Simulation summary

With r²SCAN+D3(BJ)-ATM, we obtain for Zr2HfN (No. 194) a formation energy from the elements of -1.0 eV/atom.
Calculations on BeMgSn2P4 (No. 121) (in the unit cell of BeMgSn2As4) with DFT-LDA yield a computed minimum direct energy gap of 0.316 eV.
With r2SCAN meta-GGA, we obtain for ZrNbZn6 (No. 123) a volume per atom of 16 Å3/atom.
With DFT (PBEsol), we obtain for Ba4Zn3Bi3 (No. 8) a transverse wave speed cT in a polycrystalline solid of 1.306 km/s and a Debye temperature from elastic constants of 134.8 K.
With DFT (PBEsol), we obtain for YLaSi2 (No. 26) a DOS near EF (about ±0.2 eV) of 0.670 states/eV per atom, a G_VRH of 53.72 GPa, a VRH Young's modulus of 132.8 GPa, a Poisson's ratio (Voigt–Reuss–Hill average) of 0.236, a vL (polycrystal) of 5.511 km/s and a transverse wave speed cT in a polycrystalline solid of 3.239 km/s.
With HSE06 hybrid DFT, we obtain for MgHgSe2 (No. 122) (-2% axial strain in the [001] direction) a computed energy gap of 1.6 eV.
Calculations on AgZn2I5 (No. 1) (under an applied pressure of 4.5 GPa) with r2SCAN meta-GGA yield a D_calc of 5.942 g/cm³, an average nearest-neighbor distance of 2.577 Å, a shortest I nearest-neighbour distance of 2.518 Å, a largest I–ligand distance in the first coordination shell of 3.448 Å and a volumetric change of -20.55 %.
Calculations on CaAgSeI (No. 166) with r²SCAN+D3(BJ) yield a volume per atom of 29 Å3/atom.
With rigid-ion Morse (force field), we obtain for Mg3Zn2O5 (No. 12) (-1.5% biaxial strain parallel to (010)) (remark: without LO-TO splitting) a highest Γ-point phonon frequency of 687 cm^-1.
With HSE06 hybrid DFT, we obtain for Y4Au3Li (P4/mmm) (+1.2% biaxial strain in the (001) plane) a computed energy gap of 0.0 eV.
With HSE06 hybrid DFT, we obtain for VZn2 (No. 191) (remark: not the ground state; doubtful) a DOS near EF (about ±0.2 eV) of 0.381 states/eV per atom and an average Fermi velocity of 3.676 10⁵ m/s.
With r2SCAN meta-GGA, we obtain for CdGa4Bi4Te (R3m) (remark: without LO-TO splitting) a highest Γ-point phonon frequency of 194 cm^-1.